{"formula": "BaAlSiH", "sg": "P3m1", "case": "-1.6% biaxial strain in the (0001) plane", "xc": "GGA-PBE", "softest optical mode frequency at q = 0 (negative if unstable) [1/cm]": 139.7}
{"formula": "ordered Hg0.5Cd0.5Te", "sg": "P63mc", "xc": "GGA-PBE", "remark": "without LO-TO splitting", "highest optical phonon frequency at Γ [1/cm]": 143}
{"formula": "InAl2As3", "sg": "P3m1", "xc": "GGA-PBEsol", "atomic volume [Å³/atom]": 25}
{"formula": "Ta4GeAlC2", "sg": "P-6m2", "xc": "LAK", "remark": "doubtful: it includes the strain energy of another functional's geometry", "enthalpy of formation [eV/atom]": -0.5}
{"formula": "scandium aluminate (ScAlO3)", "sg": "R32", "xc": "PBE0", "computed band gap [eV]": 7.1}
{"formula": "MoOS", "sg": "P4/nmm", "xc": "PBE+D3(BJ)", "atomic volume [Å³/atom]": 13}
{"formula": "Li2FeO3", "sg": "Cmc21", "xc": "PBEsol0", "remark": "doubtful: the step to a band edge, which was taken from another method's bands, may not hold here", "computed band gap [eV]": 2.9}
{"formula": "PbGeSSe", "sg": "Pmn21", "xc": "PET-OMAD-S (machine-learned potential)", "atomic volume [Å³/atom]": 24}
{"formula": "Ba2SnS4", "sg": "Ama2", "xc": "GGA-PBE", "hole conductivity effective mass (directional harmonic mean) [m_e]": 0.762}
{"formula": "TiSO5", "sg": "Pnma", "case": "at 4.5 GPa", "xc": "GGA-PBEsol", "longest Ti–X distance (X = first-shell neighbor) [Å]": 2.054, "volumetric change [%]": -4.236}
{"formula": "Mn3C", "sg": "Pnma", "xc": "r²SCAN", "atomic volume [Å³/atom]": 9}
{"formula": "CdZnGa4O8", "sg": "C2/m", "xc": "PBE+D3(BJ)", "computed direct gap Eg,dir [eV]": 0.715}
{"formula": "NbGeSiO6", "sg": "P2", "xc": "GGA-PBEsol", "atomic volume [Å³/atom]": 17}
{"formula": "C54-titanium disilicide", "case": "at 4.5 GPa", "xc": "LAK", "density of states within about 0.2 eV of the Fermi energy [states/eV per atom]": 0.327}
{"formula": "TlYGe2N4", "sg": "I-4", "xc": "GGA-PBEsol", "remark": "doubtful", "enthalpy of formation [eV/atom]": -0.3}
{"formula": "ordered NbWS3.5Se0.5", "sg": "P3m1", "case": "+1.5% uniaxial strain along [1-100]", "xc": "PBE+D3(BJ)", "E_strain [meV/atom]": 2.219, "σ_uniaxial (tensile > 0) [GPa]": 2.768}